Simulation summary

PBE+D3 predicts that cubic antiperovskite Li$_{3}$OCl has a formation enthalpy of -1.97 eV per atom. DFT (r2SCAN) predicts that GaSb$_{3}$Se$_{2}$Te$_{4}$ (space group Cm) (remark: doubtful: it includes the strain energy of another functional's geometry) has a formation enthalpy of -0.19 eV per atom. PBE+U gives Ni$_{6}$LiO$_{6}$F (space group I4/mmm) a formation enthalpy of -1.50 eV per atom. DFT (r2SCAN) gives NbHfO4 (space group Cmmm) a formation enthalpy of -3.18 eV per atom.